{"formula": "Al4Cu3Ti", "sg": "P4/mmm", "xc": "rVV10", "remark": "doubtful: it includes the strain energy of another functional's geometry", "formation enthalpy [eV atom⁻¹]": -0.2}
{"formula": "VTl3Se4", "sg": "I-43m", "xc": "PBEsol", "formation enthalpy [eV atom⁻¹]": -0.5}
{"formula": "TaAlMg2O6", "sg": "Fm-3m", "xc": "LDA", "remark": "doubtful: it includes the strain energy of another functional's geometry", "formation enthalpy [eV atom⁻¹]": -2.9}
{"formula": "In5NP3As", "sg": "R3m", "xc": "r²SCAN", "formation enthalpy [eV atom⁻¹]": -0.2}
{"formula": "cesium tetrafluoroaluminate", "sg": "P4/mmm", "xc": "PET-MAD-S 1.6 (machine-learned potential)", "formation enthalpy [eV atom⁻¹]": -3.7}
{"formula": "SnSi5", "sg": "Imm2", "xc": "r²SCAN", "formation enthalpy [eV atom⁻¹]": 0.1}
{"formula": "ZnBa2O2BrCl", "sg": "Cm", "xc": "r²SCAN", "formation enthalpy [eV atom⁻¹]": -2.5}
{"formula": "Cd3HgSe4", "sg": "P-43m", "xc": "PET-MAD-S 1.6 (machine-learned potential)", "formation enthalpy [eV atom⁻¹]": -0.6}
{"formula": "PbCd2SiPAs3", "sg": "P1", "xc": "SevenNet-0 (machine-learned potential)", "formation enthalpy [eV atom⁻¹]": 0.0}
{"formula": "Al3As3Si3SeS2", "sg": "P31m", "xc": "PBEsol+D3(BJ)", "formation enthalpy [eV atom⁻¹]": -0.4}
{"formula": "AgRhMg6", "sg": "I4/mmm", "xc": "HSE06", "formation enthalpy [eV atom⁻¹]": -0.2}
{"formula": "ordered YP0.5Sb0.5", "sg": "P4/mmm", "xc": "MACE-MPA-0 (machine-learned potential)", "formation enthalpy [eV atom⁻¹]": -1.3}